1. rhombohedral BTO: G₀W₀@r²SCAN, with spin-orbit coupling where it matters, at 300 K density-of-states mass of the electrons by G0W0 3.44 mₑ
2. AgMg2AlTe4 (I-42m): G₀W₀@r²SCAN, with spin-orbit coupling where it matters, at 300 K density-of-states mass of the electrons by G0W0 0.16 mₑ
3. ferroelectric LiTaO3 (R3c): G₀W₀@r²SCAN, with spin-orbit coupling where it matters, at 300 K density-of-states mass of the electrons by G0W0 2.86 mₑ
4. BeGeN2 (Pna21): G₀W₀@r²SCAN, with spin-orbit coupling where it matters, at 300 K density-of-states mass of the electrons by G0W0 0.34 mₑ
5. Ti3Sn7O20 (Cmmm): G₀W₀@r²SCAN, with spin-orbit coupling where it matters, at 300 K density-of-states mass of the electrons by G0W0 1.89 mₑ
6. Cd5Te4Se (P3m1): G₀W₀@r²SCAN, with spin-orbit coupling where it matters, at 300 K density-of-states mass of the electrons by G0W0 0.15 mₑ
7. BaSrHfZrO6 (F-43m): G₀W₀@r²SCAN, with spin-orbit coupling where it matters, at 300 K density-of-states mass of the electrons by G0W0 0.88 mₑ
8. AgCd2AlTe4 (I-42m): G₀W₀@r²SCAN, with spin-orbit coupling where it matters, at 300 K density-of-states mass of the electrons by G0W0 0.12 mₑ
9. GeSi3 (P-4m2): G₀W₀@r²SCAN, with spin-orbit coupling where it matters, at 300 K density-of-states mass of the electrons by G0W0 0.38 mₑ
10. Sc2Ti2O7 (Fd-3m): G₀W₀@r²SCAN, with spin-orbit coupling where it matters, at 300 K density-of-states mass of the electrons by G0W0 1.24 mₑ
11. Sc2TiO5 (Cmc2_1): G₀W₀@r²SCAN, with spin-orbit coupling where it matters, at 300 K density-of-states mass of the electrons by G0W0 6.95 mₑ
12. magnesium cyanamide (R-3m): G₀W₀@r²SCAN, with spin-orbit coupling where it matters, at 300 K density-of-states mass of the electrons by G0W0 1.52 mₑ